DFT results

We ran PET-OMAD-S (machine-learned potential) on ordered BeZn0.5Hg0.5S2 [P-42m] (under biaxial strain of +0.5% in the (001) plane) and found that its volume is 17.9 Å³ per atom.
When La3As2S [P-3m1] is calculated with DFT-HSE06, the density of states within about 0.2 eV of the Fermi level is 0.268 states/eV per atom, the shear modulus (Hill average) is 44.90 GPa, the Young's modulus (Hill average) is 112.0 GPa, the elastic constant C11 is 131.8 GPa, the elastic constant C12 is 39.39 GPa and the elastic constant C13 is 52.48 GPa.